Computed values

C24H14O [P21] by r2SCAN+rVV10 -> nearest neighbours (H–O) 0.97 Å, nearest neighbours (C–H) 1.08 Å, nearest neighbours (C–O) 1.35 Å, nearest neighbours (C–C) 1.37 Å
Ti6Mn5Rh [Immm] by DFT-r2SCAN -> nearest neighbours (Ti–Mn) 2.55 Å, nearest neighbours (Ti–Rh) 2.64 Å
Fe1 In2 Te4 [I$\bar{4}$] by r2SCAN+rVV10 -> nearest neighbours (Fe–Te) 2.63 Å, nearest neighbours (In–Te) 2.81 Å
Ca4 O9 V2 [P$\bar{3}$c1] by DFT-r2SCAN -> nearest neighbours (V–O) 1.78 Å, nearest neighbours (Ca–O) 2.21 Å
Ca1 La1 Sn1 Zn1 [F$\bar{4}$3m] by DFT-r2SCAN -> nearest neighbours (Ca–Sn) 3.31 Å, nearest neighbours (Ca–Zn) 3.31 Å, nearest neighbours (La–Zn) 3.31 Å
Fe2 Ge2 Mn2 Ta1 V1 [P$\bar{4}$m2] by DFT-r2SCAN -> nearest neighbours (Mn–Ge) 2.64 Å, nearest neighbours (V–Mn) 2.64 Å, nearest neighbours (V–Fe) 2.65 Å, nearest neighbours (Ta–Ge) 2.67 Å
Ba2TiS4 [P21/c] by r2SCAN+rVV10 -> nearest neighbours (Ti–S) 2.24 Å, nearest neighbours (Ba–S) 3.08 Å
Y4O4S3 [Amm2] by DFT-r2SCAN -> nearest neighbours (S–S) 2.15 Å, nearest neighbours (Y–O) 2.19 Å, nearest neighbours (Y–S) 2.91 Å
Br8 Cd1 K3 Na3 [R$\bar{3}$m] by r2SCAN+rVV10 -> nearest neighbours (Cd–Br) 2.81 Å, nearest neighbours (Na–Br) 2.97 Å, nearest neighbours (K–Br) 3.22 Å
Co1 Pd1 V6 [Pm$\bar{3}$] by DFT-r2SCAN -> nearest neighbours (V–V) 2.29 Å, nearest neighbours (V–Co) 2.62 Å, nearest neighbours (V–Pd) 2.64 Å
Au1 Ce1 Rb1 Se3 [Cmcm] by r2SCAN+rVV10 -> nearest neighbours (Au–Se) 2.56 Å, nearest neighbours (Ce–Se) 2.87 Å, nearest neighbours (Rb–Se) 3.42 Å
Al3 Ni2 Tm1 [P6/mmm] by DFT-r2SCAN -> nearest neighbours (Ni–Al) 2.46 Å, nearest neighbours (Tm–Ni) 2.78 Å
MnSbSe2Br [Pnma] by r2SCAN+rVV10 -> nearest neighbours (Sb–Se) 2.61 Å, nearest neighbours (Mn–Br) 2.62 Å, nearest neighbours (Mn–Se) 2.65 Å
CaIr2Si [I41/amd] by DFT-r2SCAN -> nearest neighbours (Ir–Si) 2.35 Å, nearest neighbours (Ca–Ir) 3.06 Å
La1 Ru1 Y3 [P$\bar{1}$] by DFT-r2SCAN -> nearest neighbours (La–Ru) 2.55 Å, nearest neighbours (Y–Ru) 2.80 Å
NaFe2Mo2O8(OH)·H2O [Cm] by r2SCAN+U -> nearest neighbours (O–H) 0.98 Å, nearest neighbours (Mo–O) 1.73 Å, nearest neighbours (Fe–O) 2.05 Å, nearest neighbours (Na–O) 2.45 Å